First-principles data

Compound & System & Theory & Remark & Result \\
\hline
HF-mediated Al–Sb bond scission in the AlSb model cluster AlCl2(H2O)-SbH2 in water & 3 additional explicit waters, etchant concentration 1 mol/L, via initial coordination of the entering group to the metal & ωB97M-V/SMD//B3LYP-D4 & this method missed its lab check; includes the metal's uptake of water; the metal may hold too few waters & electronic energy of the reactant complex relative to the isolated reactants -54.1 kJ mol⁻¹; electronic energy of TS1 (Al–F bond formation and H transfer) relative to the separated reactants -35.4 kJ mol⁻¹; electronic energy of the intermediate (bond intact, new non-water ligand on the metal) relative to separated reactants -82.4 kJ mol⁻¹; ΔEel(TS2, Al–Sb cleavage + 2 H transfers) vs. separated reactants -39.5 kJ mol⁻¹; electronic energy of the product complex relative to the isolated reactants -173.4 kJ mol⁻¹ \\
gas-phase ion-pair formation e⁻ + LaH(OiPr)2 → LaH(OiPr)⁺ + OiPr⁻ + e⁻ & - & B2GP-PLYP-D3(BJ)//ωB97X-D3(BJ) & not checked against measurements & thermodynamic threshold energy at 0 K 8.18 eV \\
Si(110) slab with H atoms on the remaining surface sites & band of the Si-H stretch of SiH bonded to three Si (one mode per cell) beside the reacting site before the step SiH2Cl2(g) → SiHCl2* + H* (at two bonded surface atoms (bare Ge and bare Ge)), lateral cell size 1.3 nm² & rev-vdW-DF2 & not checked against measurements & infrared intensity I⊥ (per cell, field perpendicular to the surface plane) 11 km/mol \\
β-Si3N4(0001) with 6.0 NH2 and 6.0 NH per nm² & band of the rock of CH3 bonded to N (the 3rd highest in wavenumber of 3 such; 4 modes per cell) at the reacting site before the step N-Hf(NH2)(NMe2)2* + NH3 → N-Hf(NH2)2(NMe2)* + HNMe2 (earlier: Hf(NMe2)4 binds at N-H and loses NMe2 as HNMe2, then NH3 replaces the grafted group's NMe2 with NH2, releasing HNMe2), 1.5 nm² cell & GGA-PBEsol & not checked against measurements; rough, from few k-points & IR intensity per cell summed over both in-plane directions 1.7 km/mol \\